[r2SCAN+D3(BJ)] monoclinic SiS₂ [P2₁/c, no. 14], point defect In_Si, with 12.5% indium: net spin magnetic moment per cell = 1 μB, highest spin moment of any atom = 0.259 μB
[HSE06] rhombohedral LaNiO₃ [R-3c, no. 167], point defect Te_Ni, with 25% tellurium: net spin magnetic moment per cell = 6 μB, highest spin moment of any atom = 1.740 μB